Formula	Space group	Case	Method	Remark	Result	measured
Cu	Fm-3m	-	PBE	-	bulk modulus 139 GPa	bulk modulus = 140 GPa (cold-drawn)
PbSiGe2	Cm	on the lattice of SnSiGe2	PBE	-	mean distance to the nearest neighbour 2.474 Å; mean distance from the Pb site to its 4 nearest neighbours 2.675 Å	-
CsScF4	I-4m2	-	RPBE	doubtful: it relaxed to a cell whose proportions differ from the given one's by over 8%	hole mass (harmonic mean over directions) 6.465 m_e	-
Cu6 Ir3 Pt1	P-6m2	biaxially strained by +2.4% in the (0001) plane	r2SCAN+SOC	-	density of states within about 0.2 eV of the Fermi level 0.881 states/eV per atom	-